With r²SCAN+rVV10, we obtain for the band of the rock of CH3 bonded to N (the 2nd highest in wavenumber of 4 such; one mode per cell) at the reacting site after the step SiMe3(NMe2) → SiMe3* + NMe2* on Mo(110) with a (2×1) half-layer of O in threefold hollows (1.1 nm² cell) (remark: the product may have lower forms) a share of the named motion in the band of 76 %.

Calculations on the band of the rock of CH3 bonded to C (mixed with the wag of CH2 bonded to C and Zn; C-C stretch of CH3 bonded to C; the lower in wavenumber of 2 such; one mode per cell) at the reacting site after the step O-SiMe3* + ZnEt2 → O-ZnEt* + SiMe3Et (earlier: SiMe3(NMe2) binds at O-H and loses NMe2 as HNMe2) on α-cristobalite SiO2(101) with 4.9 single silanols per nm² (1.6 nm² cell) with r²SCAN+rVV10 (remark: the product may have lower forms) yield a share of the named motion in the band of 41 %.

Calculations on the band of the bend of SiH bonded to B, C and two Si (the higher in wavenumber of 2 such; one mode per cell) at the reacting site after the step BH3(g) → BH2* + H* (at the two atoms of one dimer (bare Si and bare C)) on bare Si(001)-2×1 (2.4 nm² cell) with r²SCAN+rVV10 (remark: the product may have lower forms) yield a share of the named motion in the band of 75 %.

With r²SCAN+rVV10, we obtain for the band of the rock of CH3 bonded to Al (2 modes per cell) at the reacting site after the step O-H* + O-AlMe2* → (O)2AlMe* + CH4 (earlier: AlMe3 monomer binds at O-H and loses Me as CH4) on amorphous InGaZnO4 with 6.9 OH per nm² (1.2 nm² cell) (remark: one small patch, and a learned potential made the glass; noisy force constants; the product may have lower forms) a share of the named motion in the band of 49 %.

With r²SCAN+rVV10, we obtain for the band of the bend of NH bonded to two Si (mixed with the torsion of OH bonded to Si; the lower in wavenumber of 2 such; 2 modes per cell) at the reacting site before the step O-H* + HfCl4 → O-HfCl3* + HCl on β-Si3N4(0001) with surface densities of 6.0 nm⁻² for OH and 6.0 nm⁻² for NH (1.5 nm² cell) a share of the named motion in the band of 72 %.

Calculations on the band of the symmetric Hf-Cl stretch of Cl bonded to Hf (mixed with the motion of the slab's own bonds; one mode per cell) at the reacting site after the step O-H* + HfCl4 → O-HfCl3* + HCl on hydroxylated MgO(111) surface (13.1 bridging OH/nm²) (0.9 nm² cell) with r²SCAN+rVV10 (remark: the product may have lower forms; less sure, as it couples to atoms that were held) yield a share of the named motion in the band of 57 %.

With r²SCAN+rVV10, we obtain for the band of the skeletal bend at CH bonded to two C and Pt (mixed with the skeletal bend at C bonded to three C and Pt; one mode per cell) at the reacting site after the step Pt(MeCp)Me3 → C9H15Pt* + H* (Pt(MeCp)Me3 dissociates at a C-H bond of the ring's methyl) on Ir(111) with fcc-site O at one-quarter-monolayer coverage in a (2×2) arrangement (1.0 nm² cell) (remark: the product may have lower forms) a share of the named motion in the band of 31 %.